{"formula": "SiGe (F-43m) with V on 6.25% of the Si sites (1.5×10²¹ cm⁻³)", "case": "ordered alloy, periodic array of neutral dopants, at the undoped r2SCAN lattice, no spin-orbit coupling", "xc": "HSE06 on r2SCAN geometries", "remark": "not checked against measurements; its carriers are neither clearly free nor bound; the valence band edge is ill-defined", "mean energy of the minority-spin V d level in the conduction band (above the valence band edge) [eV]": 2.27, "bottom of the minority-spin V d level in the conduction band (above the valence band edge) [eV]": 1.89, "top of the minority-spin V d level in the conduction band (above the valence band edge) [eV]": 2.51, "filling of the minority-spin V d level in the conduction band [%]": 0.0, "share on V of the minority-spin V d level in the conduction band [%]": 35}